DFT results

| formula | system | theory | remark | O 1s binding energy shift in the initial-state approximation, relative to the O mean in the pristine film [eV] | ΔE$_{B}$(O 1s, initial state) with respect to the same site in the defect-free cell [eV] |
|---|---|---|---|---|---|
| amorphous ternary oxide containing indium and zinc in a mole ratio of 1 to 3 | O atom (bonded to 4 Zn; 3.61 Å from the defect) at interstitial H (charge -1; as H on metal; nearest metals Zn at 1.7 Å, Zn at 1.7 Å, Zn at 2.5 Å, Zn at 2.7 Å and Zn at 2.8 Å) | DFT-r2SCAN | not checked against measurements; a learned potential made the glass; usually not the lowest form at this charge; without the cell's charged background, about 0.2 eV higher per unit of positive charge; with the core hole its sign may differ | -0.01 | -0.19 |